Relaxed structures from a DFT study of the reaction Ti(CH3CH(CH3)O)4* → Ti(CH3CH(CH3)O)3* + CH3CH(CH3)O* on Si-terminated C54-TiSi2(111) precovered with 7.7 Cl per nm²

They can include metastable forms and reference structures, such as a clean host or a free molecule. Learned potentials proposed many of the starting structures, and made any amorphous part.

A slab (Cl14Si64Ti32), relaxed in rev-vdW-DF2 with the first 40 atoms held:
110
Lattice="13.9682 0 0 -5.9337 13.0041 0 0 0 27.5" pbc="T T F"
Si 10.981 0.555 6
Si 1.509 2.181 6
Si 6.006 3.806 6
Si 10.502 5.432 6
Si 1.03 7.057 6
Si 5.526 8.683 6
Si -3.946 10.308 6
Si 0.551 11.934 6
Si 8.08 1.548 6.934
Si -1.392 3.174 6.934
Si 3.104 4.799 6.934
Si 7.601 6.425 6.934
Si -1.871 8.05 6.934
Si 2.625 9.676 6.934
Si 7.122 11.301 6.934
Si -2.35 12.927 6.934
Ti 13.449 0.798 7.256
Ti 3.977 2.423 7.256
Ti 8.473 4.049 7.256
Ti -0.999 5.674 7.256
Ti 3.498 7.3 7.256
Ti 7.994 8.925 7.256
Ti -1.478 10.551 7.256
Ti 3.019 12.176 7.256
Ti 6.051 0.165 8.19
Ti 10.548 1.791 8.19
Ti 1.076 3.416 8.19
Ti 5.572 5.042 8.19
Ti 10.068 6.667 8.19
Ti 0.597 8.293 8.19
Ti 5.093 9.918 8.19
Ti -4.379 11.544 8.19
Si 1.948 1.04 8.512
Si 6.445 2.666 8.512
Si 10.941 4.291 8.512
Si 1.469 5.917 8.512
Si 5.965 7.542 8.512
Si -3.506 9.168 8.512
Si 0.99 10.793 8.512
Si 5.486 12.419 8.512
Si 8.495 0.425 9.44
Si 12.992 2.084 9.439
Si 8.047 5.297 9.425
Si 3.075 8.565 9.415
Si 7.525 10.212 9.445
Si -1.943 11.827 9.428
Si 3.508 3.715 9.456
Si -1.465 6.97 9.471
Si 4.348 1.339 9.672
Si 8.797 2.912 9.712
Si -0.64 4.556 9.712
Si 3.879 6.178 9.713
Si 8.337 7.805 9.68
Si -1.098 9.454 9.699
Si 3.381 11.003 9.738
Si 7.841 12.692 9.73
Si 10.901 0.638 10.528
Si 0.989 7.1 10.54
Si 1.443 2.292 10.609
Si 10.433 5.533 10.6
Si -4.027 10.363 10.551
Si 5.966 3.893 10.749
Si 5.493 8.794 10.672
Si 0.587 11.975 10.782
Ti 6.369 6.42 10.922
Ti 6.785 1.49 11.001
Ti 11.275 3.12 11.139
Ti 1.421 9.579 11.119
Ti 5.832 11.3 11.077
Ti -3.663 12.88 11.082
Ti 1.862 4.738 11.2
Ti -3.105 8.031 11.263
Si 4.668 0.066 11.879
Ti 3.872 2.522 11.863
Ti -1.108 5.734 11.926
Ti 3.352 7.378 11.872
Ti 7.874 8.959 11.927
Ti -1.636 10.571 11.941
Ti 2.993 12.212 11.933
Ti 13.395 0.83 12.032
Ti 8.415 4.106 11.973
Si -0.595 8.288 12.038
Si -0.284 3.331 12.124
Si 8.726 6.572 12.093
Si 9.149 1.702 12.232
Si 3.909 9.838 12.183
Si 4.431 5.128 12.265
Si 8.31 11.421 12.279
Si 1.114 6.805 12.932
Si 5.521 7.489 13.047
Si 11.032 0.469 13.081
Si -3.869 9.963 13.102
Si 1.701 1.284 13.233
Si 10.632 4.565 13.258
Si 6.553 5.191 13.366
Cl 5.511 1.426 13.468
Cl 2.395 3.461 13.625
Cl -2.619 6.745 13.606
Si 1.216 10.234 13.576
Cl 8.345 2.708 14.126
Cl 6.83 8.864 14.185
Cl 2.069 12.158 14.24
Cl 7.634 12.33 14.226
Cl -0.832 10.808 14.3
Cl 2.429 0.636 15.089
Cl 10.854 0.545 15.194
Cl 11.221 4.023 15.187
Cl -3.931 9.651 15.194
Cl 1.806 9.129 15.268
Cl 6.748 5.541 15.438
